r2SCAN+rVV10 run on SrO-terminated tetragonal SrTiO3(001), hydroxylated and reconstructed, with bridging OH (two Sr each) and lattice OH, and F in place of 5.0 OH per nm², reaction OH(surface) + HF(g) → F(surface) + H2O(g), cell area 1.21 nm² (remark: not checked against measurements) finished: integral reaction energy at this coverage, averaged from zero coverage = -0.67 eV, avg. reaction energy, initial coverage 3.3 nm⁻², final coverage as stated = -0.46 eV
PBEsol on HSE06 geometries run on monoclinic ZrO2, S_{O}, charge -1, spin 1/2, on the O site with 3 Zr at a mean 2.09 Å, about C1 symmetry, nucleus: Zr with 7 O at 2.06 to 2.30 Å, 5.63 Å from the atom with the most spin (remark: hardly checked against measurements for such a metal; much of the isotropic part may be the PAW potential's error; the isotropic part is numerically unsure by about 3 MHz; the orbital term is left out, and may be large; the isotropic part lacks core polarization) finished: isotropic component of the ⁹¹Zr hyperfine tensor = -6.00 MHz
HISS run on O-vacancy defect in an a-In-Sb-O film composition of In:Sb = 5:1 (atomic), 10 electron-trapping sites sampled, Fermi level at the CBM (remark: a learned potential made the glass; not checked against measurements) finished: proportion of sites with a stable charge of 0 = 50 %, proportion of sites with a stable charge of +2 = 50 %
r2SCAN-D4/SMD//B3LYP-D4 run on Si-Si bond-breaking attack of OH⁻(aq) on the Si(SiH3)2(OH)-SiH3 cluster model of silicon, with 2 extra explicit water molecules and 1 M etchant, via an associative route (remark: this method missed its lab check) finished: maximum Gibbs energy rise from the reactants or any minimum to a later transition state at 25 °C = 60.0 kJ mol⁻¹, log₁₀(k_TST/s⁻¹) per bond (25 °C, [etchant] = 1 M) = 2.3
rev-vdW-DF2//r2SCAN+rVV10 run on LaCl3 (10-10) surface, reaction La(tfac)* + Cl* + Htfac(g) → La(tfac)2* + HCl(g) (tfac = trifluoroacetylacetonate) at a top La atom (originally bonded to 8 Cl), cell area 1.96 nm² (remark: not checked against measurements) finished: energy of reaction for ligand uptake = -0.15 eV
RPBE//r2SCAN+rVV10 run on clean Nb(110) surface, etch step CHF3(g) → CHF (on 4 Nb) + 2 F (each on 3 Nb) (CHF3 breaking its C-F bond), cell area 1.23 nm² (remark: not checked against measurements) finished: pre-reaction adsorption energy, negative for a bound state = 0.19 eV, reaction energy relative to the separated reactants = -3.79 eV
r2SCAN with half a core hole run on a-InGaZnO4 at a low density of 5.24 g/cm³, O atom (neighbours Ga at 1.83 Å (which has 4 O), Zn at 1.99 Å (4 O), In at 2.04 Å (5 O)), quench 7, defect-free, rearranged to lower energy, 1 eV broadening, energies calibrated to expt. ZnO peak (remark: such values missed their lab check; a learned potential made the glass) finished: leading-edge position of the O K-edge XAS at σ_abs = 0.25 Mb = 531.50 eV, intensity-weighted mean energy of the O K-edge absorption (528–548 eV) = 538.81 eV, 1st peak energy in O K-XANES (of 3 peaks) = 535.1 eV, absorption peak position E_peak at the O K edge (peak 2 of 3) = 538.2 eV, O K-edge absorption peak energy (3rd of 3 peaks) = 540.8 eV
PBEsol on HSE06 geometries run on monoclinic Ga2O3, Ge_{Ga}–N_{O} center, charge +1, spin 1/2, on the Ga site with 4 O at a mean 1.84 Å and the O site with 3 Ga at a mean 1.87 Å, about C1 symmetry, nucleus: Ga with 4 O at 1.82 to 1.87 Å, 3.39 Å from the atom with the most spin (remark: the isotropic part lacks core polarization) finished: isotropic hyperfine parameter a(⁶⁹Ga) = -11.8 MHz, axial hyperfine coupling constant b of ⁶⁹Ga (with A∥ = a + 2b) = 0.49 MHz